| Formula | Space group | Method | Shear modulus G [GPa] | Elastic modulus [GPa] | Poisson's ratio | ρ [g/cm³] | Bulk modulus B [GPa] | Universal anisotropic index |
|---|---|---|---|---|---|---|---|---|
| SrAg2AuIn | Imm2, #44 | r2SCAN meta-GGA | 16.0 | 44.3 | 0.38 | 8.55 | 61.4 | 0.63 |
| C28H28Br2Cd2N4O10 | P-1, #2 | r²SCAN+rVV10 | 6.1 | 15.7 | 0.30 | 2.03 | 9.6 | 5.4 |
| Y3ZnAl3 | C2/m, #12 | r2SCAN meta-GGA | 47.2 | 116 | 0.22 | 4.21 | 69.8 | 0.26 |
| ZnF3 | R-3c | r2SCAN meta-GGA | 25.8 | 61.4 | 0.19 | 4.27 | 28.7 | 4.3 |
| V5Zn2 | I4/mmm, #139 | r2SCAN meta-GGA | 59.4 | 155 | 0.30 | 6.55 | 130 | 0.20 |
| Mg2PdPt | I4/mmm | r2SCAN meta-GGA | 49.2 | 130 | 0.32 | 9.35 | 120 | 2.0 |
| Ca4La | R-3m, #166 | r2SCAN meta-GGA | 10.9 | 27.5 | 0.26 | 2.35 | 19.3 | 3.9 |
| NaTi2Cl6 | C2/m, #12 | r²SCAN+U | 13.4 | 34.3 | 0.28 | 2.55 | 23.9 | 0.62 |
| NaCu(IO3)3 | P-1 | r2SCAN meta-GGA | 15.7 | 40.2 | 0.28 | 4.87 | 27.1 | 1.5 |
| Sc3ZrAg2 | P4/mmm | r2SCAN meta-GGA | 38.0 | 98.6 | 0.30 | 5.77 | 81.4 | 0.40 |
| CaLa2YRh | P4/mmm | r2SCAN meta-GGA | 15.8 | 42.1 | 0.34 | 4.72 | 42.8 | 0.14 |
| V4NiRh4 | I4/mmm, #139 | r2SCAN meta-GGA | 75.1 | 202 | 0.35 | 9.44 | 215 | 1.0 |